First-principles data

Crystal, Space group, Theory, Allen-Dynes logarithmic average frequency ωln calculated with the r2SCAN functional [meV], λ⟨ω²⟩ (r2SCAN) [meV²]
ErCoIn5, P4/mmm, DFT (r2SCAN), 12.3, 43